Calculated properties

Task: estimate the HSE06 ΔSCF on r2SCAN+rVV10 geometries result for a surface N atom (bonded to 2 H and 2 Si; donating 2 H bonds to N; 1.4 Å below the adsorbate-free surface's top heavy atom) beside the adsorbed product of the step N-H* + MoF6 → N-MoF5* + HF on β-Si3N4(0001) termination carrying 6.0 NH2 + 6.0 NH per nm² (coverage 0.67 per nm²) (remark: its lab check passed, but had no case like this; the product may have lower forms).
Answer: core-level N 1s binding energy (from the vacuum level of the adsorbate-free surface, calibrated to one measured line) 403.05 eV and core-level N 1s binding-energy shift (relative to the substrate's own line) 2.61 eV

Task: estimate the LAK ΔSCF on r2SCAN geometries result for an N atom (bonded to 5 Ti at 2.06 to 2.10 Å; 3.0 Å from the defect's centre; 4.3 Å into the electrode from the electrode's outer plane) at an N vacancy (4.3 Å into the electrode from the electrode's outer plane) in a stack of TiN(001)/a-HfO2/TiN(001) MIM structure with 5.2 added oxygen atoms per nm² (remark: atoms' shifts narrowly missed their lab check; one small model of the interface; the stack has a lower, rebuilt form; includes a wider rearrangement of the stack).
Answer: core-level N 1s binding energy (from the Fermi level, calibrated to one measured line) 396.58 eV and core-level N 1s binding-energy shift (relative to the mean line inside the electrode without the defect) -0.66 eV